Calculated properties

We ran r2SCAN+U on CoTi(PO4)2 (space group P1, No. 1) and found that its electrons per atom (filled shells, O 2p) is 5.0 and its band centre from the valence band top (filled shells, O 2p) is -4.45 eV.

We ran r2SCAN+U on Ti2NbO6 (space group P-31m, No. 162) and found that its electrons per atom (filled shells, Ti 3d) is 2.0, its band centre from the valence band top (filled shells, Ti 3d) is -4.60 eV, its electrons per atom (filled shells, Nb 4d) is 2.4, its band centre from the valence band top (filled shells, Nb 4d) is -6.15 eV, its electrons per atom (filled shells, O 2p) is 4.9 and its band centre from the valence band top (filled shells, O 2p) is -4.82 eV.

When La2MgPt3Ge4 (space group P-4m2, No. 115) is calculated with r2SCAN, the electrons per atom (filled shells, La 5d) is 2.2, the band centre from the Fermi level (filled shells, La 5d) is -2.63 eV, the electrons per atom (filled shells, La 4f) is 0.2, the band centre from the Fermi level (filled shells, La 4f) is -1.82 eV, the electrons per atom (filled shells, Pt 5d) is 8.9 and the band centre from the Fermi level (filled shells, Pt 5d) is -3.80 eV.

When Sc2C (space group P-31m, No. 162) is calculated with r2SCAN, the electrons per atom (filled shells, Sc 3d) is 1.7, the band centre from the Fermi level (filled shells, Sc 3d) is -1.77 eV, the electrons per atom (filled shells, C 2p) is 3.6 and the band centre from the Fermi level (filled shells, C 2p) is -2.42 eV.

We ran r2SCAN+U on CaMg6VO8 (space group P4/mmm) and found that its electrons per atom (filled shells, V 3d) is 3.6, its band centre from the valence band top (filled shells, V 3d) is -1.26 eV, its electrons per atom (filled shells, O 2p) is 5.4 and its band centre from the valence band top (filled shells, O 2p) is -4.66 eV.

When C13H7Cl2FO2 (space group P21, No. 4) is calculated with r2SCAN+rVV10, the electrons per atom (filled shells, Cl 3p) is 5.1, the band centre from the valence band top (filled shells, Cl 3p) is -3.16 eV, the electrons per atom (filled shells, F 2p) is 5.3 and the band centre from the valence band top (filled shells, F 2p) is -6.26 eV.

We ran r2SCAN+U+rVV10 on V3OF11 (space group P1, No. 1) and found that its electrons per atom (filled shells, V 3d) is 2.7, its band centre from the valence band top (filled shells, V 3d) is -3.91 eV, its electrons per atom (filled shells, O 2p) is 4.4, its band centre from the valence band top (filled shells, O 2p) is -2.59 eV, its electrons per atom (filled shells, F 2p) is 5.5 and its band centre from the valence band top (filled shells, F 2p) is -3.78 eV.

When ScRh2Ge (space group I4/mmm, No. 139) is calculated with r2SCAN, the electrons per atom (filled shells, Ge 4p) is 2.9 and the band centre from the Fermi level (filled shells, Ge 4p) is -4.29 eV.

We ran r2SCAN+rVV10 on Tl2CeI4Br2 (space group C2/m, No. 12) and found that its electrons per atom (filled shells, I 5p) is 5.2, its band centre from the valence band top (filled shells, I 5p) is -1.23 eV, its electrons per atom (filled shells, Br 4p) is 5.3 and its band centre from the valence band top (filled shells, Br 4p) is -1.78 eV.

When Ni2Rh2GeSi (space group Pmc21, No. 26) is calculated with r2SCAN, the electrons per atom (filled shells, Ge 4p) is 2.9, the band centre from the Fermi level (filled shells, Ge 4p) is -4.49 eV, the electrons per atom (filled shells, Si 3p) is 2.8 and the band centre from the Fermi level (filled shells, Si 3p) is -4.64 eV.

We ran r2SCAN+rVV10 on TlBBr3 (space group P21/c, No. 14) and found that its electrons per atom (filled shells, Tl 6s) is 2.0, its band centre from the valence band top (filled shells, Tl 6s) is -3.51 eV, its electrons per atom (filled shells, Tl 6p) is 0.8, its electrons per atom (filled shells, B 2p) is 2.2, its electrons per atom (filled shells, Br 4p) is 5.2 and its band centre from the valence band top (filled shells, Br 4p) is -2.09 eV.

When Fe2RhPd (space group P4/mmm, No. 123) is calculated with r2SCAN, the electrons per atom (filled shells, Fe 3d) is 6.5, the band centre from the Fermi level (filled shells, Fe 3d) is -3.65 eV, the electrons per atom (filled shells, Rh 4d) is 8.4, the band centre from the Fermi level (filled shells, Rh 4d) is -2.86 eV, the electrons per atom (filled shells, Pd 4d) is 9.3 and the band centre from the Fermi level (filled shells, Pd 4d) is -3.77 eV.

We ran r2SCAN on L10 MnPd and found that its electrons per atom (filled shells, Mn 3d) is 5.4, its band centre from the Fermi level (filled shells, Mn 3d) is -3.96 eV, its electrons per atom (filled shells, Pd 4d) is 9.4 and its band centre from the Fermi level (filled shells, Pd 4d) is -3.86 eV.

When Nd2MgNi2 (space group P4/mbm, No. 127) is calculated with r2SCAN, the electrons per atom (filled shells, Nd 5d) is 2.5, the band centre from the Fermi level (filled shells, Nd 5d) is -1.94 eV, the electrons per atom (filled shells, Ni 3d) is 8.9 and the band centre from the Fermi level (filled shells, Ni 3d) is -1.69 eV.

We ran r2SCAN on Sc3CuAl3 (space group Imm2) and found that its electrons per atom (filled shells, Sc 3d) is 1.9, its band centre from the Fermi level (filled shells, Sc 3d) is -1.48 eV, its electrons per atom (filled shells, Cu 3d) is 9.7, its band centre from the Fermi level (filled shells, Cu 3d) is -3.35 eV, its electrons per atom (filled shells, Al 3p) is 2.6 and its band centre from the Fermi level (filled shells, Al 3p) is -2.49 eV.

We ran r2SCAN+rVV10 on Y6AuTe3S2 (space group C2/m) and found that its electrons per atom (filled shells, Y 4d) is 2.2, its band centre from the Fermi level (filled shells, Y 4d) is -3.15 eV, its electrons per atom (filled shells, Au 5d) is 9.4, its band centre from the Fermi level (filled shells, Au 5d) is -5.40 eV, its electrons per atom (filled shells, Te 5s) is 1.6 and its band centre from the Fermi level (filled shells, Te 5s) is -12.59 eV.

We ran r2SCAN on Mg17Zn11Al (space group Cm) and found that its electrons per atom (filled shells, Zn 3d) is 10, its band centre from the Fermi level (filled shells, Zn 3d) is -7.67 eV, its electrons per atom (filled shells, Al 3p) is 3.7 and its band centre from the Fermi level (filled shells, Al 3p) is -3.06 eV.

When TlZnSnCl5 (space group C2/c) is calculated with r2SCAN+rVV10, the electrons per atom (filled shells, Tl 6s) is 2.0, the band centre from the valence band top (filled shells, Tl 6s) is -3.69 eV, the electrons per atom (filled shells, Tl 6p) is 0.7, the electrons per atom (filled shells, Zn 3d) is 10, the band centre from the valence band top (filled shells, Zn 3d) is -6.30 eV and the electrons per atom (filled shells, Sn 5s) is 2.0.

We ran r2SCAN+rVV10 on CuMnP2S6 (space group C2) and found that its electrons per atom (filled shells, Cu 3d) is 9.6, its band centre from the valence band top (filled shells, Cu 3d) is -2.35 eV, its electrons per atom (filled shells, Mn 3d) is 5.3, its band centre from the valence band top (filled shells, Mn 3d) is -3.00 eV, its electrons per atom (filled shells, P 3p) is 2.9 and its electrons per atom (filled shells, S 3p) is 4.6.

When TlCuAsSe3 (space group P21/m, No. 11) is calculated with r2SCAN+rVV10, the electrons per atom (filled shells, Tl 6s) is 1.9, the band centre from the Fermi level (filled shells, Tl 6s) is -4.65 eV, the electrons per atom (filled shells, Tl 6p) is 1.1, the electrons per atom (filled shells, Cu 3d) is 9.6, the band centre from the Fermi level (filled shells, Cu 3d) is -2.47 eV and the electrons per atom (filled shells, As 4s) is 1.9.

We ran r2SCAN+rVV10 on C30H24F6N8O8S2Zn (space group P-1) and found that its electrons per atom (filled shells, Zn 3d) is 10, its band centre from the valence band top (filled shells, Zn 3d) is -4.86 eV, its electrons per atom (filled shells, C 2p) is 2.6, its band centre from the valence band top (filled shells, C 2p) is -5.42 eV, its electrons per atom (filled shells, O 2p) is 4.8 and its band centre from the valence band top (filled shells, O 2p) is -3.85 eV.

When Ti3Pd4As4 (space group Pm, No. 6) is calculated with r2SCAN, the electrons per atom (filled shells, As 4p) is 3.8 and the band centre from the Fermi level (filled shells, As 4p) is -4.18 eV.

When FeNi6As (space group P4/mmm) is calculated with r2SCAN, the electrons per atom (filled shells, Fe 3d) is 6.5, the band centre from the Fermi level (filled shells, Fe 3d) is -3.94 eV, the electrons per atom (filled shells, Ni 3d) is 8.8, the band centre from the Fermi level (filled shells, Ni 3d) is -2.36 eV, the electrons per atom (filled shells, As 4s) is 1.7 and the band centre from the Fermi level (filled shells, As 4s) is -12.64 eV.

When pyrite PtP2 is calculated with r2SCAN, the electrons per atom (filled shells, Pt 5d) is 8.6, the band centre from the valence band top (filled shells, Pt 5d) is -4.59 eV, the electrons per atom (filled shells, P 3p) is 3.5 and the band centre from the valence band top (filled shells, P 3p) is -4.16 eV.

We ran r2SCAN+rVV10 on C14H18N4Se2 (space group P-1, No. 2) and found that its electrons per atom (filled shells, Se 4p) is 3.9 and its band centre from the valence band top (filled shells, Se 4p) is -2.60 eV.

We ran r2SCAN on Rb3SeF7 (space group P4/mbm, No. 127) and found that its electrons per atom (filled shells, Rb 4p) is 6.0, its band centre from the valence band top (filled shells, Rb 4p) is -8.34 eV, its electrons per atom (filled shells, Se 4p) is 1.7, its band centre from the valence band top (filled shells, Se 4p) is -6.32 eV, its electrons per atom (filled shells, F 2p) is 5.6 and its band centre from the valence band top (filled shells, F 2p) is -2.95 eV.

When Yb3Ga4Ge6 (space group C2/m, No. 12) is calculated with r2SCAN, the electrons per atom (filled shells, Yb 5d) is 1.7, the band centre from the Fermi level (filled shells, Yb 5d) is -4.72 eV, the electrons per atom (filled shells, Yb 4f) is 13.8, the band centre from the Fermi level (filled shells, Yb 4f) is -0.38 eV, the electrons per atom (filled shells, Ga 4s) is 1.0 and the band centre from the Fermi level (filled shells, Ga 4s) is -7.36 eV.

We ran r2SCAN on PdGeRuO6 (space group P42nm, No. 102) and found that its electrons per atom (filled shells, Ru 4d) is 5.8, its band centre from the valence band top (filled shells, Ru 4d) is -3.38 eV, its electrons per atom (filled shells, O 2p) is 4.9 and its band centre from the valence band top (filled shells, O 2p) is -4.24 eV.

When Ti3TaC2 (space group R-3m, No. 166) is calculated with r2SCAN, the electrons per atom (filled shells, Ti 3d) is 2.8, the band centre from the Fermi level (filled shells, Ti 3d) is -2.17 eV, the electrons per atom (filled shells, Ta 5d) is 3.9, the band centre from the Fermi level (filled shells, Ta 5d) is -2.90 eV, the electrons per atom (filled shells, C 2p) is 3.3 and the band centre from the Fermi level (filled shells, C 2p) is -4.03 eV.

When W3Mo5 (space group Amm2, No. 38) is calculated with r2SCAN, the electrons per atom (filled shells, W 5d) is 4.8, the band centre from the Fermi level (filled shells, W 5d) is -3.12 eV, the electrons per atom (filled shells, Mo 4d) is 5.2 and the band centre from the Fermi level (filled shells, Mo 4d) is -3.04 eV.

When Y6CP2Te3 (space group C2/m) is calculated with r2SCAN, the electrons per atom (filled shells, Y 4d) is 2.0, the electrons per atom (filled shells, C 2p) is 3.4, the band centre from the Fermi level (filled shells, C 2p) is -2.26 eV, the electrons per atom (filled shells, P 3p) is 4.0, the band centre from the Fermi level (filled shells, P 3p) is -3.25 eV and the electrons per atom (filled shells, Te 5s) is 1.6.

We ran r2SCAN on ThAgPO (space group P4/nmm, No. 129) and found that its electrons per atom (filled shells, P 3p) is 4.0, its band centre from the valence band top (filled shells, P 3p) is -2.91 eV, its electrons per atom (filled shells, O 2p) is 4.7 and its band centre from the valence band top (filled shells, O 2p) is -5.35 eV.